Formula & Space group & Functional & Cell volume per atom [A^3/atom] \\
\hline
Ba$_2$Hf$_2$KO$_9$Sb & P-3m1, #164 & r²SCAN & 14 \\